{"formula": "bare ruthenium(0001)", "case": "reaction RuO4 → RuO3* + O* at a full inhibitor layer of butylphosphonic acid (bound by BuPO3H2 → PC4H10O3* + ½ H2; 5.7 per nm²), less one molecule per cell,, 1.57 nm² periodic slab, gas held at 10 Pa", "xc": "transition-state theory on rev-vdW-DF2//r²SCAN+rVV10", "remark": "not checked against measurements; from a constrained structure, not a true saddle; other bonds change too; the rate leaves out the wait in a deeper state, so may be far too fast; the reference layer relaxed to a lower form; the top may be a constrained point on the way into the layer; with estimated vibrations", "common logarithm of the rate coefficient for the reverse process (per second) at 250 °C": -14.4, "log10 of the probability of reaction per gas-surface collision at 250 °C": 0.0}
{"formula": "bare Mo(110)", "case": "reaction C4H7O* → C3H7* + CO* at a full inhibitor layer of butanoic acid (bound by nPrCOOH → C4H7O* + O* + ½ H2; 3.9 per nm²), 1.54 nm² cell", "xc": "transition-state theory on r²SCAN+rVV10", "remark": "this method missed its lab check on layers' densities and losses; the products may lie far above their lowest places", "common logarithm of the rate coefficient for the reverse process (per second) at 250 °C": 12.8}